Calculated properties

Crystal & Space group & System & Method & Remark & Result \\
\hline
AlN & - & Co dopant on an Al site (Co(Al)), defect charge -1, spin moment 3 μB, concentration 1·10²⁰ cm⁻³, neglecting scattering by free electrons and holes & HSE06 (partly with r2SCAN force constants) + T-matrix and Boltzmann transport & the same calculation in r2SCAN missed its lab check on dopants that give free carriers; the defect's scattering is probably a little low; leaves out scattering by the defect's spin or reorientation & average inverse relaxation time for phonon-defect scattering at 2 THz (force-constant change ΔK only) 0.13 ns⁻¹; average inverse relaxation time for phonon-defect scattering at 3 THz (force-constant change ΔK only) 0.69 ns⁻¹; average inverse relaxation time for phonon-defect scattering at 4 THz (force-constant change ΔK only) 2.4 ns⁻¹; average inverse relaxation time for phonon-defect scattering at 6 THz (force-constant change ΔK only) 34 ns⁻¹; average inverse relaxation time for phonon-defect scattering at 8 THz (force-constant change ΔK only) 68 ns⁻¹; average inverse relaxation time for phonon-defect scattering at 12 THz (force-constant change ΔK only) 54 ns⁻¹ \\
non-resonant production of the fragment ion pair Si⁺ + OH⁻ by electron impact on gaseous Si(OH) & - & - & PBE0-D3(BJ)//ωB97X-D3(BJ) & not checked against measurements & thermochemical threshold at 0 K 11.57 eV \\
hexagonal Ti2AlC & P63/mmc, #194 & Si(i) migration & r2SCAN & not checked against measurements & migration barrier within the (001) plane 0.30 eV; upper bound on the 3D migration barrier 6.47 eV; highest saddle-point energy along the Si diffusion path relative to bulk Si 0.45 eV \\
gas-phase dissociation SeCl(NMe2) → Se(NMe2) + Cl & - & - & PBE0-D3(BJ)//ωB97X-D3(BJ) & not checked against measurements & ΔE_diss(0 K) 2.57 eV \\
reaction Ru(acac)2(CO)2(g) + 6 NH3(g) → Ru(s) + 6 HCN(g) + 6 CO(g) + 13 H2(g) & - & acac: acetylacetonate & optB88-vdW//rev-vdW-DF2 & this method missed its lab check, putting depositions too far uphill & ΔE_elec of reaction 20.59 eV; ΔrG at 200 °C, pi = 1 bar for every gas 5.31 eV; ΔrG at 300 °C, pi = 1 bar for every gas 2.82 eV; ΔrG at 400 °C, pi = 1 bar for every gas 0.32 eV \\
Ca-doped polar orthorhombic Hf0.5Zr0.5O2 (Pca2₁) with Ca on 3.12% of cation sites and charge-compensating vacancies on 1.56% of O sites & - & (001) layer strained biaxially by +1%, random alloy modelled by a single Zr16Hf15CaO63 SQS, no domain walls, long axis as 1 and polarization direction as 3, fluorite taken as the nonpolar reference & r2SCAN & not checked against measurements & elastic stiffness C11 301 GPa; elastic stiffness C22 375 GPa; elastic stiffness C33 370 GPa; elastic stiffness C23 118 GPa; elastic stiffness C13 89 GPa; elastic stiffness C12 107 GPa \\
Al2O3 in non-crystalline form & - & reaction Al-O + H2O → Al-OH + H-O of one molecule with one Al-O bond, at one 1.83 Å bond selected for low transition-state and product energies, attacked Al coordinated by 5 O, leaving O by 3 Al, Al–O–Al angles of 118° and 148° to the breaking bond & PBE0-D3(BJ) on r2SCAN+rVV10 geometries & a learned potential made the glass & computed band gap Eg at Γ of the pristine host (no molecule present) 6.23 eV; computed Γ-point band gap of the supercell in the pre-reaction complex 6.41 eV; computed transition-state band gap at Γ 6.40 eV; computed Γ-point electronic gap of the cell in the reaction's final state 6.40 eV \\
amorphous In-Ga-Zn-O (In:Ga:Zn = 2:1:2) & - & In atom (bonded to 6 O; 2.67 Å from the defect) at interstitial H (charge +1; as a hydroxyl; nearest metals In at 2.6 Å, In at 2.7 Å, Zn at 2.7 Å, Zn at 2.8 Å and Zn at 3.0 Å) & r2SCAN & such values missed their lab check, which had only other elements; a learned potential made the glass & ¹¹⁵In quadrupolar coupling constant C_Q 143 MHz; asymmetry ηQ of the quadrupole coupling tensor 0.48 \\
gas-phase electron-impact dissociative ionization CI + e⁻ → C⁺ + I + 2e⁻ & - & - & r2SCAN-D4//ωB97X-D3(BJ) & not checked against measurements & thermochemical threshold at 0 K 14.55 eV \\
gas-phase ion-pair formation e⁻ + Mo(iPrCp)H → MoH⁺ + iPrCp⁻ + e⁻ & - & - & ωB97M-V//ωB97X-D3(BJ) & not checked against measurements; a ground state's spin is unsure & thermochemical threshold at 0 K 8.89 eV \\
rutile TiO2 with 4 Y_Ti and 2 V_O per 8-f.u. cell & - & stress-free P1 cell, most stable atomic arrangement found, axes from the ideal rutile unit cell (a ≤ b) & PBEsol & not checked against measurements; the rutile cell is probably only metastable & site-averaged aa component of the Y Born effective charge tensor 3.75 e; average Born effective charge of Y along the b axis 3.75 e; mean Y Born charge Z* parallel to the c axis 4.38 e; site-averaged aa component of the Ti Born effective charge tensor 4.28 e; average Born effective charge of Ti along the b axis 4.59 e; mean Ti Born charge Z* parallel to the c axis 4.29 e \\
cubic PtAl2 & Fm-3m, #225 & Cl at a vacancy trap on the Al sublattice, Cl coordination: 4 Pt + 6 Al, incl. E_f of the Al vacancy, μ_Cl from Cl2(g), μ_Al from elemental Al & RPBE on rescaled r2SCAN geometries & not checked against measurements & heat of solution without zero-point correction 2.26 eV; ZPE-corrected solution energy (ZPE from r2SCAN) 2.27 eV \\
dissociative electron ionisation of an isolated PbH4 molecule into PbH3⁺, atomic hydrogen and 2 outgoing electrons & - & - & r2SCAN-D4//ωB97X-D3(BJ) & not checked against measurements & thermochemical threshold at 0 K 10.30 eV \\
*CH2CHCCH2 → *CH2CHCCH + *H over Mo(110) & - & - & optB88-vdW//rev-vdW-DF2 & the same calculation in rev-vdW-DF2 missed its lab check & activation energy (Ea) relative to the adsorbed reactant state 0.34 eV \\
the gas-phase reaction MoOF4 + SiH3OH → MoO(OSiH3)F3 + HF & - & second reactant: a molecular model of a lone silanol, in its smallest model; surface modeled: silica & r2SCAN-D4//ωB97X-D3(BJ) & not checked against measurements & ΔH‡ (298 K, singlet path, vs. separated reactants) 6.7 kJ mol⁻¹ \\
the reaction SiHCl* → SiH* + Cl* on Ni/Si-terminated NiSi(111) & - & - & rev-vdW-DF2 & this method missed its lab check & activation energy (Ea) relative to the adsorbed reactant state 0.26 eV \\
Mo(PF3)6/β-Mo2N(001) (mixed Mo/N termination) & - & - & detailed balance with unit sticking on optB88-vdW//rev-vdW-DF2 & the same calculation in rev-vdW-DF2 missed its lab check on binding energies & common logarithm of the desorption rate coefficient k_des in s⁻¹ at 200 °C 10.0; common logarithm of the desorption rate coefficient k_des in s⁻¹ at 300 °C 11.3; common logarithm of the desorption rate coefficient k_des in s⁻¹ at 400 °C 12.2 \\
gaseous ReO(NMe2)⁺ & - & quartet, cation of: (dimethylamido)oxorhenium & ωB97X-D3(BJ) & - & Hirshfeld charge of the rhenium atom 0.84 e; Hirshfeld charge of the oxygen atom -0.20 e; NMe₂ fragment Hirshfeld charge 0.36 e; Hirshfeld ρs(Re) 2.71; Hirshfeld ρs(O) 0.16; sum of Hirshfeld atomic spin populations over the dimethylamido ligand 0.13 \\
amorphous In-Ga-Zn oxide (In:Ga:Zn = 10:1:1) & - & In atom (neighbours O at 2.04, 2.07, 2.10 and 2.31 Å; H at 1.89 Å; nearest metal In at 3.19 Å; 1.89 Å from the defect) at an O vacancy holding two H (charge 0; as two H on metals; the missing O was bonded to 2 In, 1 Ga and 1 Zn; nearest metals Ga at 2.2 Å, Zn at 2.2 Å, In at 2.2 Å, In at 2.3 Å and In at 3.6 Å) & r2SCAN & such values missed their lab check, which had only other elements; a learned potential made the glass & ¹¹⁵In quadrupolar coupling constant C_Q 211 MHz; asymmetry ηQ of the quadrupole coupling tensor 0.65 \\
gas-phase reaction GaMe(NMe2)2 → GaMe(NMe2) + NMe2 & - & - & PBE0-D3(BJ) & not checked against measurements & ΔH_diss(298 K) of the bond 297.1 kJ mol⁻¹; ΔS of reaction at T = 298 K and p = 1 bar 184 J/(mol K) \\
COH on the (0001) surface of cobalt & - & - & r2SCAN+rVV10//rev-vdW-DF2 & the same calculation in rev-vdW-DF2 missed its lab check & ΔE_form with CH4, H2O and H2 gases as the energy reference 1.80 eV \\
reaction Ni(iPr-amd)* → Ni* + iPr-amd* on Si-terminated NiSi2(111) & - & iPr-amd: N,N'-diisopropylacetamidinate & harmonic transition-state theory on optB88-vdW//rev-vdW-DF2 & the same calculation in rev-vdW-DF2 missed its lab check on barriers; the surface itself rearranges; the barrier may be too low, as DFT didn't follow the whole path & lg(k_fwd/s⁻¹) at 200 °C -2.0; lg(k_fwd/s⁻¹) at 300 °C 0.6; lg(k_fwd/s⁻¹) at 400 °C 2.5; base-10 logarithm of the per-site reverse rate constant in s⁻¹ at 300 °C and unit coverages 5.1 \\
amorphous InGaZnO4 surface bearing 6.9 OH groups per nm² & - & reaction OH* + aniline → NHPh* + H2O, 10 Pa gas pressure, 1.16 nm² cell & transition-state theory on optB88-vdW//r2SCAN+rVV10 & r2SCAN+rVV10 missed its lab check on sticking probabilities; one patch of a glass that a learned potential made; other bonds change too; the slab has a lower form & lg(r_net / s⁻¹) per site, competing pathways excluded, T = 150 °C -0.2; lg(r_net / s⁻¹) per site, competing pathways excluded, T = 250 °C 0.3; lg(r_net / s⁻¹) per site, competing pathways excluded, T = 350 °C 0.7; lg(r_net / s⁻¹) per site, competing pathways excluded, T = 450 °C 1.0 \\
nitrided SiO2 on the (0001) and (000-1) faces of 4H-SiC & - & interstitial O (charge -2; 0.6 Å into the amorphous SiO2 from the interface at the C face (000-1) of 4H-SiC; nearest its centre are O at 0.0 Å, C at 1.4 Å and Si at 1.7 Å) in a stack & PBEsol on HSE06 geometries & atoms' shifts narrowly missed their lab check; one small model of the interface; a lower structure may be missing & defect-induced initial-state Si 2p binding-energy shift for one atom 2.7 Å from the defect center (higher-valued of 2 site types at that distance) -0.86 eV; initial-state O 1s XPS shift produced by the defect at a single atomic site 2.8 Å from its center -1.70 eV; initial-state N 1s XPS shift produced by the defect at a single atomic site 3.0 Å from its center -0.83 eV; initial-state O 1s XPS shift produced by the defect at a single atomic site 3.1 Å from its center -1.00 eV; initial-state C 1s XPS shift produced by the defect at a single atomic site 3.1 Å from its center -0.73 eV; defect-induced initial-state O 1s binding-energy shift for one atom 3.2 Å from the defect center (lower-valued of 2 site types at that distance) -2.01 eV \\
InP & - & Mg dopant on an In site (Mg(In)), defects of charge -1 at 1 × 10²⁰ cm⁻³, no scattering by free electrons or holes & HSE06 (partly with r2SCAN force constants) + T-matrix and Boltzmann transport & the same calculation in r2SCAN missed its lab check on dopants that give free carriers; the defect's scattering is probably a little low; the change in the bonds probably reaches beyond the atoms calculated & average inverse relaxation time for phonon-defect scattering at 0.5 THz (force-constant change ΔK only) 0.013 ns⁻¹; average inverse relaxation time for phonon-defect scattering at 1 THz (force-constant change ΔK only) 0.28 ns⁻¹; average inverse relaxation time for phonon-defect scattering at 1.5 THz (force-constant change ΔK only) 2.9 ns⁻¹; average inverse relaxation time for phonon-defect scattering at 2 THz (force-constant change ΔK only) 13 ns⁻¹; average inverse relaxation time for phonon-defect scattering at 3 THz (force-constant change ΔK only) 18 ns⁻¹ \\
Si & - & vanadium interstitial, charge +2, spin 3/2, about Td symmetry, nucleus: V with 10 Si at 2.47 to 2.76 Å, part of the defect and with the most spin & PBEsol on HSE06 geometries & not checked against measurements & ⁵¹V quadrupolar coupling constant 0.00 MHz \\
hexagonal Zr5Sn4 & P63/mcm, #193 & after r2SCAN structural relaxation & PBEsol + Boltzmann transport with a constant mean free path & the same calculation in r2SCAN missed its lab check; so anisotropic that a polycrystal's value can lie far from the mean & apparent Hall density at T = 295 K based on the magnitude of the average RH 1.71 ×10²² cm⁻³; carrier Hall mobility normalised to a mean free path of 1 nm at 295 K 1.53 cm²/(V s) \\
amorphous ternary oxide containing indium and gallium in a mole ratio of 2 to 1 & - & O atom (bonded to 2 In and 1 Ga at 1.85 to 2.22 Å), defect-free, melt-quenched sample 2 & r2SCAN with semicore states & such values missed their lab check; a learned potential made the glass & C_Q(¹⁷O) 5.79 MHz \\
am-Ga2O3 & - & Ga atom (bonded to 5 O at 1.85 to 2.15 Å) (the higher in coupling of 2 such), defect-free, melt-quenched sample 2 & r2SCAN & such values missed their lab check; a learned potential made the glass & ⁷¹Ga quadrupole coupling C_Q (eQV_zz/h) -10.9 MHz; asymmetry ηQ of the quadrupole coupling tensor 0.67 \\
α-cristobalite SiO2(101) with a single-silanol density of 4.9 × 10^14 cm⁻² & - & etch step (*O)3Si(OH) + HF(g) + H2O(g) → (*O)2SiF(OH) + *OH + H2O(g) (HF breaking the Si-O back bond, with H2O as the proton's relay), 1.63 nm² supercell & transition-state theory on r2SCAN+rVV10 & this method missed its lab check on barriers; the products lie above the transition state & log10 of the kinetic constant in s⁻¹ for the adsorbed molecule passing over the barrier at 25 °C -6.7; log10 of the kinetic constant in s⁻¹ for the adsorbed molecule passing over the barrier at 250 °C 1.0; log10 of the kinetic constant in s⁻¹ for the adsorbed molecule passing over the barrier at 600 °C 5.1 \\
amorphous Ta2O5 surface bearing 4.7 OH groups per nm² & - & reaction [C4H9O3P]H* + HfCl4 → [C4H9O3P]HfCl3* + HCl at a full inhibitor layer of butylphosphonic acid (bound by BuPO3H2 + OH* → PC4H10O3* + H2O; 4.7 per nm²), less one molecule per cell,, surface cell area 1.27 nm² & r2SCAN+rVV10 & not checked against measurements; a chelated product may be lower; one patch of a glass that a learned potential made; the reference layer relaxed to a lower form; the slab has a lower form & E(separated products) − E(separated reactants) -0.34 eV \\
amorphous Si3N4 with 4.3×10¹⁴ cm⁻² NH2 and 4.3×10¹⁴ cm⁻² NH & - & RuO4 adsorbed on a full inhibitor layer of butanal (bound by butanal → C4H8O*; 0.9 per nm²), surface cell area 1.16 nm² & rev-vdW-DF2//r2SCAN+rVV10 & not checked against measurements; one patch of a glass that a learned potential made; the slab has a lower form & E_ads of the molecule (negative = bound) -0.62 eV \\